{"compound": "triclinic Ag₂Al₃", "space_group": "P1", "method": "r2SCAN", "unscreened intraband plasma energy [eV]": 7.17, "unscreened plasma energy (minimum over polarisation directions) [eV]": 6.76, "position of the lowest plasmon resonance [eV]": 14.42, "localized surface plasmon resonance quality factor −ε_1/ε_2 at 633 nm": 1.1, "percentage of solar radiation absorbed by an opaque slab [%]": 19, "visible transmittance T_vis at a film thickness of 10 nm [%]": 17}
{"compound": "CoGe", "space_group": "P63/mmc", "method": "r2SCAN", "unscreened intraband plasma energy [eV]": 5.77, "unscreened plasma energy (minimum over polarisation directions) [eV]": 4.47, "position of the lowest plasmon resonance [eV]": 19.11, "localized surface plasmon resonance quality factor −ε_1/ε_2 at 633 nm": 0.28, "percentage of solar radiation absorbed by an opaque slab [%]": 42, "visible transmittance T_vis at a film thickness of 10 nm [%]": 40}
{"compound": "trigonal Sc₃MgCu₈", "space_group": "P3m1", "method": "r2SCAN", "unscreened intraband plasma energy [eV]": 3.41, "unscreened plasma energy (minimum over polarisation directions) [eV]": 2.96, "position of the lowest plasmon resonance [eV]": 12.35, "localized surface plasmon resonance quality factor −ε_1/ε_2 at 633 nm": 0.60, "percentage of solar radiation absorbed by an opaque slab [%]": 34, "visible transmittance T_vis at a film thickness of 10 nm [%]": 30}
{"compound": "rhombohedral Ba₂RhPt", "space_group": "R3m", "method": "r2SCAN+rVV10", "unscreened intraband plasma energy [eV]": 2.28, "unscreened plasma energy (minimum over polarisation directions) [eV]": 1.53, "position of the lowest plasmon resonance [eV]": 6.94, "interband transition threshold [eV]": 0.31, "percentage of solar radiation absorbed by an opaque slab [%]": 55, "visible transmittance T_vis at a film thickness of 10 nm [%]": 33}